Simulation summary

r2SCAN+U run on Ba3CeFe2O8 in P-3m1 finished: AFM ordering temperature (TN) = 12 K, T_MFA = 19 K, TCW = 9.8 K, total magnon bandwidth W_mag = 4.0 meV, highest magnon speed = 0.73 km s⁻¹, slowest spin-wave velocity vsw = 0.35 km s⁻¹
r2SCAN run on hexagonal YAgZn4 in P6/mmm, No. 191 finished: ε2^inter(0.5 eV) = 84, ε2^inter(0.75 eV) = 55, ε2^inter(1 eV) = 37, ε2^inter(1.25 eV) = 28, ε2^inter(1.5 eV) = 23, ε2^inter(2 eV) = 9.5
r2SCAN run on orthorhombic Mg3PN in Pnma, No. 62 finished: enthalpy of formation = -0.9 eV per atom
r2SCAN run on monoclinic Sc2Zr4C3S3 in C2/c, No. 15 finished: average volume per atom = 15 Å³ per atom
r2SCAN+rVV10 run on triclinic C26H42N4 in P-1, No. 2 finished: bulk modulus K = 12 GPa
r2SCAN run on orthorhombic Ca5Mg2Zn in Pbam, No. 55 finished: Re(ε) at 633 nm = -9.8, imaginary part of the dielectric function at 633 nm = 6.2
r2SCAN run on monoclinic Li2CeNpSe4 in P2/m, No. 10 finished: μ_0M_s = 0.29 T
r2SCAN run on orthorhombic YMgFe in Cmcm, No. 63 finished: mean local plus induced spin moment per Fe atom = 1.85 μ_B
r2SCAN run on hexagonal YTa2B6 in P6/mmm, No. 191 finished: bulk modulus K = 260 GPa
HSE06 run on EuB12H12 in P31c finished: calculated bandgap energy = 4.7 eV
r2SCAN run on tetragonal TaNb4Sb4 in I4/m, No. 87 finished: bare conduction-electron plasma energy Ep = 2.63 eV, lowest unscreened intraband plasma energy over electric-field directions = 2.45 eV, lowest plasmon energy = 18.96 eV, opaque-surface solar absorptance α_sol = 47 %, daylight transmission at 10 nm thickness = 25 %, hyperbolic window width = 0.00 eV
r2SCAN run on hexagonal Sc3Ru3SiSb2 in P-62m, No. 189 finished: shortest Ru–Si bond length = 2.47 Å, shortest Sc–Si bond length = 2.70 Å, shortest Ru–Sb bond length = 2.76 Å
r2SCAN with spin–orbit coupling run on MgTc2O8 in P-3m1 finished: spin splitting of the valence band = 0.00 meV, valence-band spin-splitting coefficient α = 0.00 eV Å, conduction band spin-splitting energy = 0.00 meV, spin-splitting strength α in the conduction band = 0.00 eV Å
r2SCAN run on tetragonal WNi6Zn in P4/mmm, No. 123 finished: electronic density of states at the Fermi level N(EF) = 0.14 per eV per atom
r2SCAN run on tetragonal YAl6 in P4/nbm, No. 125 finished: principal EFG component Vzz at the Y site = 0.51 ×10²¹ V/m², EFG asymmetry parameter η at the Y site = 0.00
r2SCAN run on orthorhombic Mg2Ga6Al in Amm2, No. 38 finished: Re(ε) at 633 nm = -51, imaginary part of the dielectric function at 633 nm = 26